crystal, case, functional, remark, energy at the top of the minimum-energy path relative to the unreacted neutral dangling bond and isolated H2O [eV]
N3≡Ga• dangling bond near the SiO2/Al0.25Ga0.75N polar-face interfaces, "0.6 Å into the Al0.25Ga0.75N from interface 1, the metal face, (0001), of Al0.25Ga0.75N against SiO2, total charge 0, reaction: among the atoms of Ga• + H2O, a step that breaks Ga-O and O-H and forms Al-O, Ga-H, Ga-O and Ga-O", r2SCAN+rVV10, one path at one site in one model; a more direct path may be much lower; may include a change elsewhere in the stack; not checked against measurements, -0.14